Computed values

r2SCAN+rVV10 with HSE06 band edges predicts that an interstitial H atom in SrPTe$_3$ (P2$_1$/c, no. 14) has an E$_{ZPL}$ (electron capture, initial charge 0) of 1.26 eV and a lattice relaxation energy for electron capture by the 0 charge state of 1.09 eV. r2SCAN predicts that the (10-10) AlGaAg$_2$O$_4$ surface (P-3m1, no. 164) (terminated by AgO$_2$ over GaAl, from the bulk band edges) has a VBM depth below vacuum of 5.85 eV.